DFT results

1. breaking of the Si-O bond in a cluster model of SiO₂, SiF₃-OSi(OH)₃, by H₃PO₄ with H₃O⁺ participation in the aqueous phase, 1 M pre-complexed etchant, +3 explicit H2O, associative route: LC-ωPBE-D3(BJ)/SMD//B3LYP-D4 (remark: this method missed its lab check; in ωB97M-V/SMD it lies below a neighboring minimum, so is no barrier from that side) relative Gibbs energy of TS1 (Si-O bond forming and H transfer, 25 °C, separated reactants taken as zero) 30.9 kJ/mol
2. aq. HO₂⁻ oxidation of Si(OH)F₂-GeH₃ (Si-Ge bond, cluster model for SiGe), explicit solvation by 3 extra waters, 1 molar etchant, oxidation in more than one elementary step: PBE0-D3(BJ)/SMD//B3LYP-D4 (remark: this method missed its lab check; no saddle was found, so a constrained structure stands in for it) ΔG_TS1 relative to the sum of the isolated reactants (Si–O bond making, T = 25 °C) 12.2 kJ/mol